Calculated properties

Q: What does LAK give for CaPtSi (P213) (cell and coordinates from the r²SCAN meta-GGA)?
A: The G/A (ballistic) across (001) is 0.184 ×10¹⁵ S/m², the G/A (ballistic) across (110) is 0.200 ×10¹⁵ S/m² and the G/A (ballistic) across (111) is 0.209 ×10¹⁵ S/m².